First-principles data

Calculations on the (-111) surface of CuB2S4O16 [P-1] (ending in half a plane of O over 2 O, B, O, half a plane of O and O, from the bulk band edges) with HSE yield an E$_{vac}$ − E$_{VBM}$ of 10.27 eV.

With r²SCAN, we obtain for the (001) facet of tetragonal Ba$_2$LuO$_4$ [#139] (outermost layer O, subsurface Ba) an average surface stress (f$_{xx}$ + f$_{yy}$)/2 (positive in tension) of 0.5 N/m.

Calculations on the (0001) facet of rhombohedral Bi$_2$SeS$_2$ [#166] (outermost layer S, subsurface Bi) with r2SCAN+rVV10 yield a vertical relaxation of surface sulfur (negative towards the centre of the slab) of -0.01 angstrom.

With r2SCAN with HSE06 band edges, we obtain for a native Hf interstitial in cubic HfOS (hafnium oxysulfide) [#198] (in the growth regime where the defect forms most readily) (remark: further charges may be stable) an energy of formation for net charge -4 with the electron chemical potential at the VBM of 23.94 eV.